Si(SiH<sub>3</sub>)(SnH<sub>3</sub>)(OH)-H + HO<sub>2</sub>⁻ reaction (Si-H oxidation in water, cluster model of SiGeSn), 3 further explicit waters, etchant at 1 mol/L, multistep oxidation / ωB97M-V/SMD//B3LYP-D4 (remark: this method missed its lab check; probably too high, as this functional overestimates saddles with a long O-O bond) / ΔG‡(25 °C, largest rise from reactants or any earlier minimum) 70.8 kJ mol⁻¹ / common logarithm of the transition-state theory (TST) rate per bond per second in 1 molar etchant at 25 °C 0.4 / log_10 of the per-bond second-order Eyring rate constant (M⁻¹ s⁻¹) at 25 °C in the dilute limit 1.8